DFT results

At the DD-PBE0 on HSE06 geometries level, a zirconium atom occupying a lanthanum lattice site neighboring a hafnium atom occupying a lanthanum lattice site in hexagonal lanthana [P-3m1] (charge +1, spin 1/2, about Cs symmetry, nucleus: La with 7 O at 2.36 to 2.79 Å, 6.49 Å from the atom with the most spin, mean of 2 alike) (remark: this charge is never the stable one; the isotropic part lacks core polarization) shows an isotropic HFCC for lanthanum-139 of 14.4 MHz and an anisotropic ¹³⁹La hyperfine coupling constant b (A∥ = a + 2b) of -0.25 MHz.